Calculated properties

| Crystal | Case | Functional | Remark | Result |
|---|---|---|---|---|
| amorphous HfO₂ sandwiched between Ti₃AlC(001) electrodes | Hf atom (bonded to 5 O at 2.05 to 2.15 Å; 2.2 Å from the defect's centre; 2.8 Å into the amorphous HfO2 from the electrode's outer plane) at an O vacancy (1.8 Å into the amorphous HfO2 from the electrode's outer plane) in a stack | PBEsol ΔSCF on r2SCAN geometries | atoms' shifts narrowly missed their lab check; one small model of the interface; the stack's own moments are left out; a final state screened by an electron from the metal, up to 1 eV under the poorly screened one; the oxide's binding energies are probably too high | Fermi-referenced Hf 4f binding energy of the solid minus the vacuum-referenced value for HfF₄ gas -8.53 eV |
| amorphous HfO2 and amorphous SiO2 between TiN(001) electrodes with 1.7 more O per nm² | Hf atom (bonded to 5 O at 1.97 to 2.27 Å and 1 N at 2.17 Å; 2.2 Å into the amorphous HfO2 from the electrode's outer plane) in a stack | PBEsol ΔSCF on r2SCAN geometries | atoms' shifts narrowly missed their lab check; one small model of the interface; a final state screened by an electron from the metal, up to 1 eV under the poorly screened one; the oxide's binding energies are probably too high | Fermi-referenced Hf 4f binding energy of the solid minus the vacuum-referenced value for HfF₄ gas -9.02 eV |
| monoclinic HfO2(001) between TaC(001) electrodes | Hf atom (bonded to 6 O at 1.98 to 2.17 Å; 3.4 Å into the monoclinic HfO2(001) from the electrode's outer plane) in a stack | PBEsol ΔSCF on r2SCAN geometries | atoms' shifts narrowly missed their lab check; one small model of the interface; a final state screened by an electron from the metal, up to 1 eV under the poorly screened one; the oxide's binding energies are probably too high | Fermi-referenced Hf 4f binding energy of the solid minus the vacuum-referenced value for HfF₄ gas -8.42 eV |
| metal-insulator-metal structure with W(110) electrodes and an amorphous HfO₂ dielectric | Hf atom (bonded to 4 O at 2.00 to 2.04 Å and 1 W at 3.18 Å; 2.5 Å into the amorphous HfO2 from the electrode's outer plane) in a stack | r2SCAN ΔSCF | atoms' shifts narrowly missed their lab check; one small model of the interface; the stack has a lower, rebuilt form; a final state screened by an electron from the metal, up to 1 eV under the poorly screened one; the oxide's binding energies are probably too high | Fermi-referenced Hf 4f binding energy of the solid minus the vacuum-referenced value for HfF₄ gas -9.40 eV |
| MIM structure with a monoclinic HfO₂(010) dielectric, TiN(001) electrodes and 7.5 × 10¹⁴ cm⁻² of excess O | mean line of the regular Hf atoms 3 to 5.5 Å from the metal in the monoclinic HfO2(010) in a stack | r2SCAN ΔSCF | one small model of the interface; the oxide's binding energies are probably too high | Fermi-referenced Hf 4f binding energy of the solid minus the vacuum-referenced value for HfF₄ gas -8.72 eV |
| amorphous HfO2 between Pt(111) electrodes | Hf atom (bonded to 7 O at 2.06 to 2.27 Å; 5.5 Å into the amorphous HfO2 from the electrode's outer plane) in a stack | r2SCAN ΔSCF | atoms' shifts narrowly missed their lab check; one small model of the interface; the stack has a lower, rebuilt form; the oxide's binding energies are probably too high | Fermi-referenced Hf 4f binding energy of the solid minus the vacuum-referenced value for HfF₄ gas -9.49 eV |
| Al-doped HfO₂/SiO₂ dielectric stack on the (001) surface of silicon | mean line of the regular Hf atoms inside the amorphous HfO2 in a stack | HSE06 ΔSCF | one small model of the interface | difference of the Hf 4f binding energy from that of gaseous HfF4 (the solid's counted from the valence band maximum of Si, and the gas's from the vacuum level) -7.98 eV |
| orthorhombic Hf0.5Zr0.5O2 between W(001) electrodes with 6.0 more O per nm² | Hf atom (bonded to 7 O at 2.04 to 2.40 Å; 3.0 Å into the orthorhombic Hf0.5Zr0.5O2 from the electrode's outer plane that the polarization points away from) in a stack | r2SCAN ΔSCF | atoms' shifts narrowly missed their lab check; one small model of the interface; the stack has a lower, rebuilt form; the oxide's binding energies are probably too high | Fermi-referenced Hf 4f binding energy of the solid minus the vacuum-referenced value for HfF₄ gas -8.70 eV |
| amorphous La2O3 on amorphous HfO2 | mean line of the regular Hf atoms inside the amorphous HfO2 in a stack | PBEsol ΔSCF on HSE06 geometries | one small model of the interface | ΔEB(Hf 4f) relative to HfF₄(g) (solid from E_VBM of a-La₂O₃, gas from E_vac) -10.06 eV |
| amorphous HfO₂ sandwiched between TaN(001) electrodes | Hf atom (bonded to 7 O at 2.01 to 2.71 Å and 1 N at 2.63 Å; 2.8 Å into the amorphous HfO2 from the electrode's outer plane) in a stack | LAK ΔSCF on r2SCAN geometries | atoms' shifts narrowly missed their lab check; one small model of the interface; a final state screened by an electron from the metal, up to 1 eV under the poorly screened one; the oxide's binding energies are probably too high | Fermi-referenced Hf 4f binding energy of the solid minus the vacuum-referenced value for HfF₄ gas -7.56 eV |
| amorphous HfO₂ on an amorphous In₂O₃ substrate | mean line of the regular Hf atoms inside the amorphous HfO2 in a stack | HSE06 ΔSCF | one small model of the interface | ΔEB(Hf 4f) relative to HfF₄(g) (solid from E_VBM of a-In₂O₃, gas from E_vac) -11.40 eV |
| amorphous HfO₂ on an amorphous InGaZnO₄ substrate | mean line of the regular Hf atoms inside the amorphous HfO2 in a stack | r2SCAN ΔSCF on HSE06 geometries | one small model of the interface | ΔEB(Hf 4f) relative to HfF₄(g) (solid from E_VBM of a-InGaZnO₄, gas from E_vac) -10.92 eV |
| TiN(111)/orthorhombic Hf₀.₅Zr₀.₅O₂/TiN(111) stack | Hf atom (bonded to 5 O at 2.07 to 2.56 Å and 1 N at 2.14 Å; bonded to the added N; 2.7 Å into the orthorhombic Hf0.5Zr0.5O2 from the electrode's outer plane that the polarization points away from) at N on O's site (1.4 Å outside the electrode's outer plane that the polarization points away from) in a stack | r2SCAN ΔSCF | atoms' shifts narrowly missed their lab check; one small model of the interface; the stack's own moments are left out; a final state screened by an electron from the metal, up to 1 eV under the poorly screened one; the oxide's binding energies are probably too high | Fermi-referenced Hf 4f binding energy of the solid minus the vacuum-referenced value for HfF₄ gas -9.10 eV |
| metal-insulator-metal structure with Ru(0001) electrodes and an amorphous HfO₂ dielectric | Hf atom (bonded to 6 O at 2.01 to 2.36 Å and 1 Ru at 2.86 Å; 2.7 Å into the amorphous HfO2 from the electrode's outer plane) in a stack | PBEsol ΔSCF on r2SCAN geometries | atoms' shifts narrowly missed their lab check; one small model of the interface; the stack has a lower, rebuilt form; the oxide's binding energies are probably too high | Fermi-referenced Hf 4f binding energy of the solid minus the vacuum-referenced value for HfF₄ gas -9.13 eV |
| HfO2 on Si(001) | mean line of the regular Hf atoms inside the amorphous HfO2 in a stack | PBEsol ΔSCF on HSE06 geometries | one small model of the interface | difference of the Hf 4f binding energy from that of gaseous HfF4 (the solid's counted from the valence band maximum of Si, and the gas's from the vacuum level) -8.50 eV |
| orthorhombic HfO2(100) on amorphous SiO2 | mean line of the regular Hf atoms inside the orthorhombic HfO2 in a stack | r2SCAN ΔSCF on HSE06 geometries | one small model of the interface | difference of the Hf 4f binding energy from that of gaseous HfF4 (the solid's counted from the valence band maximum of orthorhombic HfO2, and the gas's from the vacuum level) -10.83 eV |